Computed values

Formula & Space group & Case & Functional & Result \\
\hline
Lu$_4$In$_4$AlGaN$_{10}$ & Pm & - & PET-MAD-S 1.6 (machine-learned potential) & lowest Γ-point phonon frequency excluding acoustic modes (imaginary reported as negative) 60.34 1/cm \\
cubic LAO & - & ε = -4.5% along [111], all other strain components zero & SevenNet-l3i5 (machine-learned potential) & lowest Γ-point phonon frequency excluding acoustic modes (imaginary reported as negative) 134.6 1/cm \\
SiI3 & C2/m & - & DFT-LDA & lowest Γ-point phonon frequency excluding acoustic modes (imaginary reported as negative) 21.27 1/cm \\
alpha-germanium monotelluride & R3m & (0001)-plane biaxial strain: -2.4%, cell clamped out of plane & DFT-LDA & lowest Γ-point phonon frequency excluding acoustic modes (imaginary reported as negative) 98.55 1/cm \\
ZrPtS$_4$ & P2/m & in the unit cell of TiPtS$_4$ & PBE+D3(BJ) & lowest Γ-point phonon frequency excluding acoustic modes (imaginary reported as negative) -122.9 1/cm \\
Sn$_3$Ge$_3$N$_8$ & P-6 & - & PET-OMAD-S+D3(BJ) (machine-learned potential) & lowest Γ-point phonon frequency excluding acoustic modes (imaginary reported as negative) -132.3 1/cm \\
AgMgN & P6$_3$/mmc & - & GGA-PBEsol & lowest Γ-point phonon frequency excluding acoustic modes (imaginary reported as negative) -140.8 1/cm \\
BiSbSe2Te & - & sheet, +0.75% biaxial strain in its plane & DFT-LDA & lowest Γ-point phonon frequency excluding acoustic modes (imaginary reported as negative) 48.55 1/cm \\
In2ClBr & R-3m & - & GGA-PBEsol & lowest Γ-point phonon frequency excluding acoustic modes (imaginary reported as negative) 43.02 1/cm \\
Tl$_2$BrI & P4/mmm & - & GGA-PBE & lowest Γ-point phonon frequency excluding acoustic modes (imaginary reported as negative) 11.37 1/cm; average electronic part of the relative permittivity 6.228 \\
MgCu5O6 & P3m1 & - & MACE-MPA-0 (machine-learned potential) & lowest Γ-point phonon frequency excluding acoustic modes (imaginary reported as negative) 35.22 1/cm \\
YLi$_3$ & Fm-3m & - & r2SCAN meta-GGA & lowest Γ-point phonon frequency excluding acoustic modes (imaginary reported as negative) 226.9 1/cm \\
2H-CuInO2 & P63/mmc & +2% uniaxial strain along [0001] & PET-OMAD-S (machine-learned potential) & lowest Γ-point phonon frequency excluding acoustic modes (imaginary reported as negative) 35.45 1/cm \\
wurtzite CdSe & P63mc & - & GGA-PBE & lowest Γ-point phonon frequency excluding acoustic modes (imaginary reported as negative) 34.41 1/cm \\
WSeTe & - & atomically thin sheet, biaxial strain ε$_∥$ = +2% & rev-vdW-DF2 & lowest Γ-point phonon frequency excluding acoustic modes (imaginary reported as negative) 134.0 1/cm \\
NiCuAl$_2$ & P4/mmm & -4.5% biaxial strain parallel to (110) & MACE-MPA-0 (machine-learned potential) & lowest Γ-point phonon frequency excluding acoustic modes (imaginary reported as negative) 131.1 1/cm \\